Compound & System & Functional & Remark & Stable charge state at the VBM of amorphous InGa$_3$Zn$_2$O$_8$ [e] & Equilibrium charge state at E$_F$ = E$_C$ in a-InGa$_3$Zn$_2$O$_8$ [e] \\
\hline
extra O atom at an interstitial site near the amorphous HfO$_2$/amorphous InGa$_3$Zn$_2$O$_8$ interface & site in a-HfO$_2$ at 0.7 Å from interface no. 1, bound to 1 O in the +2 state and to 2 Hf plus 2 Zn in the -2 state & HSE & one site in one model; shallow levels aren't counted; includes a wider rearrangement of the stack; its depth differs with its charge & 2 & -2 \\